Computed values

We ran HSE06 on hBN co-doped with C (B sites (1,0), (1,1) and N sites (0,0), (1,-1)), O (N site (-1,-1)) and Be (B site (-1,-1)) at (−1, −1)% applied strain and found that its zero-phonon line is 3.375 eV, its total HR factor (S) is 1.32, its Stark dipole moment is 7.18 D and its E(triplet) − E(ground state) is 2.82 eV.

When NV⁻ in strained 3C-SiC with ε = (−1, −1, −1)% is calculated with ΔSCF r²SCAN, the zero-phonon line is 1.071 eV.